Task: estimate the a model fitted to full electron-phonon transport (PBEsol, on bands fitted to HSE06's) result for MgAl2SiN4 [Pmn2_1, orthorhombic] (carriers: holes).
Answer: optimised power factor S²σ for hole doping (directional mean, model calibrated on full matrix elements) 14 μW/(cm K²)

Task: estimate the a model fitted to full electron-phonon transport (PBEsol, on bands fitted to HSE06's) result for Ag2CO3 [P21/m] (remark: not converged).
Answer: optimised power factor S²σ for hole doping (directional mean, model calibrated on full matrix elements) 5.2 μW/(cm K²)